AgK₅Se₃ [No. 189] by r²SCAN => mass density 2.733 g/cc, mean distance to the closest neighbouring atom 2.985 Å, lattice constant a 8.883 Å, c-axis length 4.803 Å, average Ag-site bond length (3 nearest neighbors) 2.619 Å
FeLiTl₂F₆ [No. 164] by GGA-PBE => ΔEf -2.20 eV atom⁻¹
Zn₃PbSe₂Te₂ [No. 8], (010) plane strained biaxially by +1.2% by GGA-PBEsol => elastic strain energy 1.557 meV/atom, ⟨σ∥⟩ (tension positive) 0.822 GPa
SmLa [R-3m], +1.5% uniaxial strain along [1-100] by GGA-PBE => DOS near EF (about ±0.2 eV) 4.437 states/eV per atom, spin polarization near EF 64.85 %, highest spin moment of any atom 5.633 Bohr magnetons, elastic strain energy 0.685 meV/atom, σ (uniaxial, tension positive) 0.537 GPa
GeSe₂ [No. 164] by LDA => incompressibility 42 GPa
Ta₅ZrCN₅ [No. 156] by GGA-PBEsol => DOS near EF (about ±0.4 eV) 0.256 states/eV per atom
InScSe₂Te [No. 160] by GGA-PBE (remark: doubtful: the gap is so narrow that the bands may be inverted) => direction-averaged hole mass mh (harmonic mean) 0.406 m_e
Pt3PdFe3 [R3], on the lattice of Co3PdFe3 by GGA-PBEsol => mean distance to the closest neighbouring atom 2.474 Å, average Pt-site bond length (12 nearest neighbors) 2.543 Å